Relaxed structures from a DFT study of the reaction CH3* + H* → CH4(g) (recombinative desorption) at neighbouring atoms of two dimers in one row (Ge-CH3 and Sn-H) on otherwise clean Ge(001)-2×1

They can include metastable forms and reference structures, such as a clean host or a free molecule. Learned potentials proposed many of the starting structures, and made any amorphous part.

A slab (CGe111H36Sn), relaxed in r2SCAN+rVV10 with the first 64 atoms held:
149
Lattice="16.001 0 0 0 16.001 0 0 0 25" pbc="T T F"
H 2 0.829 6
H 6 0.829 6
H 10.001 0.829 6
H 14.001 0.829 6
H 2 3.171 6
H 6 3.171 6
H 10.001 3.171 6
H 14.001 3.171 6
H 2 4.829 6
H 6 4.829 6
H 10.001 4.829 6
H 14.001 4.829 6
H 2 7.171 6
H 6 7.171 6
H 10.001 7.171 6
H 14.001 7.171 6
H 2 8.83 6
H 6 8.83 6
H 10.001 8.83 6
H 14.001 8.83 6
H 2 11.172 6
H 6 11.172 6
H 10.001 11.172 6
H 14.001 11.172 6
H 2 12.83 6
H 6 12.83 6
H 10.001 12.83 6
H 14.001 12.83 6
H 2 15.172 6
H 6 15.172 6
H 10.001 15.172 6
H 14.001 15.172 6
Ge 2 2 7
Ge 6 2 7
Ge 10.001 2 7
Ge 14.001 2 7
Ge 2 6 7
Ge 6 6 7
Ge 10.001 6 7
Ge 14.001 6 7
Ge 2 10.001 7
Ge 6 10.001 7
Ge 10.001 10.001 7
Ge 14.001 10.001 7
Ge 2 14.001 7
Ge 6 14.001 7
Ge 10.001 14.001 7
Ge 14.001 14.001 7
Ge 0 2 8.414
Ge 4 2 8.414
Ge 8.001 2 8.414
Ge 12.001 2 8.414
Ge 0 6 8.414
Ge 4 6 8.414
Ge 8.001 6 8.414
Ge 12.001 6 8.414
Ge 0 10.001 8.414
Ge 4 10.001 8.414
Ge 8.001 10.001 8.414
Ge 12.001 10.001 8.414
Ge 0 14.001 8.414
Ge 4 14.001 8.414
Ge 8.001 14.001 8.414
Ge 12.001 14.001 8.414
Ge 4.051 0.006 9.812
Ge 12.06 0 9.823
Ge 15.988 0.003 9.818
Ge 4.014 4.002 9.827
Ge 7.939 3.999 9.828
Ge 12.01 3.995 9.825
Ge 15.934 4.001 9.824
Ge 4.063 7.997 9.818
Ge 7.996 8.006 9.837
Ge 12.056 8.003 9.829
Ge 15.991 7.998 9.822
Ge 4.018 12 9.826
Ge 7.946 12 9.825
Ge 12.018 11.999 9.823
Ge 15.939 12 9.821
Ge 7.986 15.999 9.824
Ge 2.027 0.004 11.142
Ge 1.965 4.003 11.143
Ge 2.035 7.997 11.142
Ge 1.97 11.999 11.142
Ge 9.97 4.003 11.151
Ge 10.041 7.997 11.18
Ge 9.98 11.972 11.15
Ge 10.031 15.993 11.152
Ge 6.013 0.025 11.305
Ge 14.033 0.014 11.317
Ge 5.97 4.019 11.334
Ge 13.966 4.006 11.328
Ge 6.021 7.984 11.321
Ge 14.034 7.986 11.317
Ge 5.98 11.994 11.33
Ge 13.973 11.995 11.326
Ge 1.995 2.002 12.533
Ge 10.001 1.988 12.543
Ge 1.998 6.001 12.538
Ge 9.972 5.984 12.548
Ge 1.995 9.998 12.53
Ge 1.995 14.002 12.525
Ge 9.998 13.972 12.521
Ge 9.965 10.014 12.578
Ge 5.95 14.029 12.744
Ge 5.986 2.014 12.783
Ge 13.996 2.007 12.788
Ge 6.028 6.004 12.818
Ge 13.978 5.998 12.797
Ge 5.979 9.98 12.776
Ge 14.003 9.981 12.772
Ge 14.018 14.014 12.761
Ge 8.038 14.1 14.042
Ge 3.905 1.883 14.127
Ge 11.912 1.899 14.135
Ge 0.08 2.135 14.127
Ge 8.059 2.216 14.134
Ge 0.074 5.869 14.123
Ge 8.127 5.942 14.138
Ge 3.92 6.137 14.127
Ge 11.89 6.147 14.135
Ge 11.936 9.793 14.125
Ge 3.905 9.865 14.126
Ge 8.05 9.856 14.104
Ge 0.081 10.121 14.117
Ge 0.086 13.877 14.118
Ge 3.898 14.141 14.128
Ge 11.937 14.161 14.089
Ge 0.98 0.007 14.911
Ge 9.014 0.141 14.915
Ge 3.009 4.015 14.915
Ge 10.985 4.025 14.913
Ge 0.977 7.993 14.915
Ge 3.012 12 14.903
Ge 11.307 11.98 14.937
Ge 8.799 7.927 15.408
Sn 8.682 12.002 15.466
Ge 3.371 0.012 15.743
Ge 11.403 0.01 15.735
Ge 0.617 4.005 15.74
Ge 8.605 4.057 15.727
Ge 3.367 7.999 15.743
Ge 0.617 11.999 15.725
Ge 11.354 7.98 15.779
H 6.828 7.945 17.048
H 8.309 12.092 17.143
C 7.911 7.96 17.171
H 8.22 7.084 17.742
H 8.201 8.859 17.715

A slab (Ge111H32Sn), relaxed in r2SCAN+rVV10 with the first 64 atoms held:
144
Lattice="16.001 0 0 0 16.001 0 0 0 25" pbc="T T F"
H 2 0.829 6
H 6 0.829 6
H 10.001 0.829 6
H 14.001 0.829 6
H 2 3.171 6
H 6 3.171 6
H 10.001 3.171 6
H 14.001 3.171 6
H 2 4.829 6
H 6 4.829 6
H 10.001 4.829 6
H 14.001 4.829 6
H 2 7.171 6
H 6 7.171 6
H 10.001 7.171 6
H 14.001 7.171 6
H 2 8.83 6
H 6 8.83 6
H 10.001 8.83 6
H 14.001 8.83 6
H 2 11.172 6
H 6 11.172 6
H 10.001 11.172 6
H 14.001 11.172 6
H 2 12.83 6
H 6 12.83 6
H 10.001 12.83 6
H 14.001 12.83 6
H 2 15.172 6
H 6 15.172 6
H 10.001 15.172 6
H 14.001 15.172 6
Ge 2 2 7
Ge 6 2 7
Ge 10.001 2 7
Ge 14.001 2 7
Ge 2 6 7
Ge 6 6 7
Ge 10.001 6 7
Ge 14.001 6 7
Ge 2 10.001 7
Ge 6 10.001 7
Ge 10.001 10.001 7
Ge 14.001 10.001 7
Ge 2 14.001 7
Ge 6 14.001 7
Ge 10.001 14.001 7
Ge 14.001 14.001 7
Ge 0 2 8.414
Ge 4 2 8.414
Ge 8.001 2 8.414
Ge 12.001 2 8.414
Ge 0 6 8.414
Ge 4 6 8.414
Ge 8.001 6 8.414
Ge 12.001 6 8.414
Ge 0 10.001 8.414
Ge 4 10.001 8.414
Ge 8.001 10.001 8.414
Ge 12.001 10.001 8.414
Ge 0 14.001 8.414
Ge 4 14.001 8.414
Ge 8.001 14.001 8.414
Ge 12.001 14.001 8.414
Ge 4.026 0 9.827
Ge 12.016 0.002 9.823
Ge 15.95 0.002 9.816
Ge 4.05 3.999 9.817
Ge 7.977 3.997 9.817
Ge 12.053 4.002 9.827
Ge 15.973 4.002 9.829
Ge 4.016 7.998 9.823
Ge 7.965 8.006 9.831
Ge 12.028 8.001 9.824
Ge 15.944 7.998 9.819
Ge 4.063 12.002 9.823
Ge 7.971 12.002 9.823
Ge 12.042 11.998 9.827
Ge 15.984 12.001 9.826
Ge 7.951 15.998 9.831
Ge 1.976 0.002 11.141
Ge 2.023 4.002 11.141
Ge 10.011 4.008 11.142
Ge 1.971 8 11.144
Ge 2.031 12.004 11.143
Ge 10 8.019 11.166
Ge 10.006 12.013 11.151
Ge 9.985 15.991 11.163
Ge 13.982 0.015 11.31
Ge 6.017 3.984 11.312
Ge 14.015 4.014 11.343
Ge 5.984 8.004 11.315
Ge 13.987 7.985 11.328
Ge 6.021 12.009 11.339
Ge 14.016 11.989 11.322
Ge 5.982 15.989 11.338
Ge 2 2.002 12.528
Ge 10.003 2.007 12.536
Ge 1.995 5.999 12.535
Ge 10.063 6.004 12.531
Ge 2.003 10.003 12.53
Ge 2.006 14.005 12.533
Ge 9.998 10.032 12.565
Ge 9.935 13.991 12.559
Ge 14.038 14.008 12.748
Ge 5.995 1.998 12.79
Ge 14.005 2 12.788
Ge 5.966 5.991 12.751
Ge 13.967 6.004 12.823
Ge 5.995 9.987 12.781
Ge 14.013 9.99 12.781
Ge 6.033 14.005 12.82
Ge 0.09 1.871 14.125
Ge 8.082 1.862 14.132
Ge 3.908 2.124 14.126
Ge 11.922 2.143 14.132
Ge 3.907 5.862 14.131
Ge 8.046 5.965 14.097
Ge 0.076 6.13 14.124
Ge 0.092 9.863 14.126
Ge 11.942 9.861 14.137
Ge 3.914 10.126 14.122
Ge 8.061 10.088 14.14
Ge 3.925 13.867 14.122
Ge 11.965 13.995 14.101
Ge 0.095 14.131 14.128
Ge 11.876 5.995 14.174
Ge 8.105 14.024 14.187
Ge 10.932 0.049 14.921
Ge 9.087 3.934 14.921
Ge 0.98 4.004 14.916
Ge 3.016 7.997 14.912
Ge 9.078 8.007 14.89
Ge 0.984 11.995 14.912
Ge 3.013 15.99 14.91
Ge 11.023 11.945 15.004
Ge 0.621 0.002 15.742
Ge 3.375 3.991 15.745
Ge 11.453 4.04 15.729
Ge 0.628 7.993 15.739
Ge 11.436 7.954 15.714
Ge 3.378 11.999 15.735
Ge 8.566 15.978 15.715
Sn 8.482 12.029 15.991

A slab (CGe111H38Sn), relaxed in r2SCAN+rVV10 with the first 64 atoms held:
151
Lattice="16.001 0 0 0 16.001 0 0 0 25" pbc="T T F"
H 2 0.829 6
H 6 0.829 6
H 10.001 0.829 6
H 14.001 0.829 6
H 2 3.171 6
H 6 3.171 6
H 10.001 3.171 6
H 14.001 3.171 6
H 2 4.829 6
H 6 4.829 6
H 10.001 4.829 6
H 14.001 4.829 6
H 2 7.171 6
H 6 7.171 6
H 10.001 7.171 6
H 14.001 7.171 6
H 2 8.83 6
H 6 8.83 6
H 10.001 8.83 6
H 14.001 8.83 6
H 2 11.172 6
H 6 11.172 6
H 10.001 11.172 6
H 14.001 11.172 6
H 2 12.83 6
H 6 12.83 6
H 10.001 12.83 6
H 14.001 12.83 6
H 2 15.172 6
H 6 15.172 6
H 10.001 15.172 6
H 14.001 15.172 6
Ge 2 2 7
Ge 6 2 7
Ge 10.001 2 7
Ge 14.001 2 7
Ge 2 6 7
Ge 6 6 7
Ge 10.001 6 7
Ge 14.001 6 7
Ge 2 10.001 7
Ge 6 10.001 7
Ge 10.001 10.001 7
Ge 14.001 10.001 7
Ge 2 14.001 7
Ge 6 14.001 7
Ge 10.001 14.001 7
Ge 14.001 14.001 7
Ge 0 2 8.414
Ge 4 2 8.414
Ge 8.001 2 8.414
Ge 12.001 2 8.414
Ge 0 6 8.414
Ge 4 6 8.414
Ge 8.001 6 8.414
Ge 12.001 6 8.414
Ge 0 10.001 8.414
Ge 4 10.001 8.414
Ge 8.001 10.001 8.414
Ge 12.001 10.001 8.414
Ge 0 14.001 8.414
Ge 4 14.001 8.414
Ge 8.001 14.001 8.414
Ge 12.001 14.001 8.414
Ge 4.018 0.001 9.824
Ge 7.947 0 9.828
Ge 12.013 0.002 9.822
Ge 15.944 0.002 9.819
Ge 4.058 3.999 9.819
Ge 7.988 3.997 9.82
Ge 12.061 3.999 9.823
Ge 15.982 4.001 9.827
Ge 4.014 7.999 9.823
Ge 7.958 8.002 9.825
Ge 12.019 7.999 9.821
Ge 15.942 7.999 9.821
Ge 4.064 12.002 9.826
Ge 7.981 12.003 9.822
Ge 12.041 12.001 9.83
Ge 15.982 12.001 9.827
Ge 1.971 0.001 11.143
Ge 2.03 4.003 11.142
Ge 10.028 4.003 11.142
Ge 1.969 8.001 11.145
Ge 2.03 12.003 11.144
Ge 9.988 8.012 11.154
Ge 10.008 11.997 11.16
Ge 9.98 15.991 11.157
Ge 5.975 -0.001 11.328
Ge 13.976 0.01 11.316
Ge 6.026 3.992 11.316
Ge 14.025 4.007 11.334
Ge 5.979 7.999 11.313
Ge 13.978 7.99 11.323
Ge 6.031 12.007 11.336
Ge 14.016 11.995 11.325
Ge 2.002 2.003 12.53
Ge 10.005 2.002 12.535
Ge 2.001 6.001 12.536
Ge 10.043 5.997 12.511
Ge 2 10.003 12.533
Ge 9.995 10.005 12.536
Ge 2 14.003 12.534
Ge 9.959 14 12.542
Ge 5.999 2.003 12.788
Ge 14.004 2.002 12.79
Ge 5.989 5.994 12.764
Ge 13.985 6 12.803
Ge 5.993 9.987 12.777
Ge 14.005 9.992 12.78
Ge 6.009 14.014 12.8
Ge 14.017 14.01 12.765
Ge 0.091 1.871 14.126
Ge 8.086 1.88 14.13
Ge 3.912 2.128 14.126
Ge 11.921 2.147 14.136
Ge 3.918 5.868 14.13
Ge 11.883 5.907 14.122
Ge 8.099 6.01 14.056
Ge 0.082 6.129 14.124
Ge 0.085 9.866 14.127
Ge 8.092 9.921 14.074
Ge 11.898 9.991 14.075
Ge 3.914 10.127 14.125
Ge 3.917 13.872 14.125
Ge 11.919 13.98 14.075
Ge 0.087 14.131 14.129
Ge 8.095 14.172 14.128
Ge 10.966 0.055 14.943
Ge 0.987 4.002 14.914
Ge 9.048 3.958 14.926
Ge 3.016 7.998 14.913
Ge 0.982 11.997 14.911
Ge 3.013 15.998 14.914
Ge 11.278 7.967 15.312
Ge 8.78 7.96 15.358
Ge 11.353 11.988 15.385
Sn 8.686 12.025 15.511
Ge 0.622 0.002 15.742
Ge 8.576 0.029 15.743
Ge 3.379 3.996 15.742
Ge 11.428 4.028 15.741
Ge 0.626 7.995 15.739
Ge 3.376 12.001 15.737
H 11.779 7.997 16.77
H 12.061 12.014 16.751
H 8.14 11.978 17.144
H 6.977 7.909 17.16
C 8.066 7.938 17.189
H 8.438 7.058 17.714
H 8.389 8.835 17.716

A slab (CGe111H36Sn), relaxed in r2SCAN+rVV10 with the first 64 atoms held:
149
Lattice="16.001 0 0 0 16.001 0 0 0 25" pbc="T T F"
H 2 0.829 6
H 6 0.829 6
H 10.001 0.829 6
H 14.001 0.829 6
H 2 3.171 6
H 6 3.171 6
H 10.001 3.171 6
H 14.001 3.171 6
H 2 4.829 6
H 6 4.829 6
H 10.001 4.829 6
H 14.001 4.829 6
H 2 7.171 6
H 6 7.171 6
H 10.001 7.171 6
H 14.001 7.171 6
H 2 8.83 6
H 6 8.83 6
H 10.001 8.83 6
H 14.001 8.83 6
H 2 11.172 6
H 6 11.172 6
H 10.001 11.172 6
H 14.001 11.172 6
H 2 12.83 6
H 6 12.83 6
H 10.001 12.83 6
H 14.001 12.83 6
H 2 15.172 6
H 6 15.172 6
H 10.001 15.172 6
H 14.001 15.172 6
Ge 2 2 7
Ge 6 2 7
Ge 10.001 2 7
Ge 14.001 2 7
Ge 2 6 7
Ge 6 6 7
Ge 10.001 6 7
Ge 14.001 6 7
Ge 2 10.001 7
Ge 6 10.001 7
Ge 10.001 10.001 7
Ge 14.001 10.001 7
Ge 2 14.001 7
Ge 6 14.001 7
Ge 10.001 14.001 7
Ge 14.001 14.001 7
Ge 0 2 8.414
Ge 4 2 8.414
Ge 8.001 2 8.414
Ge 12.001 2 8.414
Ge 0 6 8.414
Ge 4 6 8.414
Ge 8.001 6 8.414
Ge 12.001 6 8.414
Ge 0 10.001 8.414
Ge 4 10.001 8.414
Ge 8.001 10.001 8.414
Ge 12.001 10.001 8.414
Ge 0 14.001 8.414
Ge 4 14.001 8.414
Ge 8.001 14.001 8.414
Ge 12.001 14.001 8.414
Ge 4.016 -0.001 9.826
Ge 7.945 0 9.831
Ge 12.011 0.003 9.825
Ge 15.937 0 9.822
Ge 4.054 3.997 9.814
Ge 7.982 4.002 9.821
Ge 12.065 4.001 9.819
Ge 15.988 3.999 9.82
Ge 4.012 8 9.821
Ge 7.945 8.003 9.822
Ge 12.021 8 9.819
Ge 15.941 8 9.82
Ge 4.067 12.003 9.824
Ge 7.992 11.998 9.836
Ge 12.053 11.999 9.834
Ge 15.988 12.003 9.824
Ge 2.029 3.998 11.142
Ge 10.031 3.996 11.136
Ge 1.969 8.002 11.144
Ge 9.983 8.027 11.141
Ge 2.034 12.004 11.142
Ge 1.967 15.997 11.143
Ge 10.032 12.011 11.182
Ge 9.976 15.985 11.16
Ge 6.016 3.985 11.311
Ge 14.033 3.991 11.322
Ge 5.972 8.007 11.318
Ge 13.976 8.004 11.322
Ge 6.029 12.012 11.335
Ge 14.03 12.011 11.325
Ge 5.972 15.989 11.332
Ge 13.97 15.999 11.324
Ge 1.997 1.998 12.53
Ge 10.007 2.006 12.531
Ge 1.996 6 12.529
Ge 10.001 6.014 12.499
Ge 1.994 10.003 12.531
Ge 1.995 14.001 12.539
Ge 9.966 9.989 12.565
Ge 9.963 14.011 12.577
Ge 5.96 5.989 12.749
Ge 5.989 1.996 12.783
Ge 13.998 1.996 12.788
Ge 14.014 5.994 12.768
Ge 5.98 10.001 12.78
Ge 14 10.006 12.776
Ge 6.016 14.006 12.817
Ge 13.978 14.009 12.792
Ge 8.055 5.982 14.048
Ge 8.074 1.845 14.118
Ge 0.083 1.865 14.125
Ge 3.906 2.123 14.126
Ge 11.912 2.107 14.129
Ge 3.903 5.869 14.129
Ge 11.923 5.853 14.086
Ge 0.085 6.126 14.123
Ge 0.08 9.877 14.118
Ge 8.057 9.993 14.103
Ge 3.904 10.137 14.128
Ge 11.93 10.195 14.126
Ge 3.914 13.868 14.129
Ge 11.905 13.856 14.149
Ge 0.071 14.131 14.123
Ge 8.097 14.119 14.153
Ge 9.015 3.928 14.909
Ge 0.982 3.995 14.91
Ge 3.007 8.005 14.906
Ge 11.192 8.019 14.893
Ge 0.973 12.006 14.915
Ge 3.007 15.993 14.914
Ge 10.988 15.983 14.912
Ge 8.717 7.97 15.296
Sn 8.842 12.028 15.571
Ge 8.605 0.006 15.727
Ge 3.373 3.994 15.74
Ge 11.403 4 15.73
Ge 0.615 8.003 15.73
Ge 3.366 12.004 15.746
Ge 0.616 15.997 15.739
Ge 11.586 12.01 15.832
H 8.028 11.971 17.097
C 8.252 7.922 17.204
H 7.168 7.864 17.303
H 8.706 7.051 17.675
H 8.609 8.83 17.689
